[PET-OMat-S+D3(BJ) (machine-learned potential)] CdI2-type MgBr2: bulk modulus = 26 GPa
[PET-MAD-S 1.6 (machine-learned potential)] CaHgBr3 (space group #161): bulk modulus = 28 GPa
[AM05] YNi3 (space group Pm-3m): bulk modulus = 133 GPa
[PET-OMAD-S (machine-learned potential)] MgHf2Nb (space group #25): bulk modulus = 93 GPa